Calculated properties

With r2SCAN meta-GGA, we obtain for YLuBi₂O₈ (C2) a bulk modulus K of 144 GPa.
With r2SCAN meta-GGA, we obtain for a neutral Ba vacancy in BaPd₄SnP₂ (P4/mmm) (supercell of 32 atoms) an average outward displacement of the defect's nearest neighbors of -0.001 Å and a maximum atomic displacement in the host lattice of 0.026 Å.